Calculated properties

According to DFT-r2SCAN, R3m-structured InGaZnO$_{4}$ with 4.9×10²⁰ Ta atoms per cubic centimeter in place of 4% of its In atoms (crystal with separate Ga and Zn layers, neutral dopants in a periodic supercell, undoped r2SCAN lattice parameters, without SOC) (remark: the same calculation in HSE06 missed its lab check) has an optical effective mass of the conduction electrons of 0.510 m_0 and a plasma energy E$_{p}$ without background dielectric screening of 1.63 eV.

According to HSE06 on r2SCAN geometries, heavily doped InSb (F-43m) with 6.25% substitution of Sb by S ([S] = 9.0×10²⁰ cm⁻³) (periodically repeated neutral impurity, at the pure host's r2SCAN+rVV10 lattice constants, SOC not included) (remark: this method missed its lab check; the mass is rough, as the band is strongly mixed; the sampled k-points may miss some valleys) has an optical effective mass of the conduction electrons of 0.219 m_0 and a plasma energy E$_{p}$ without background dielectric screening of 2.38 eV.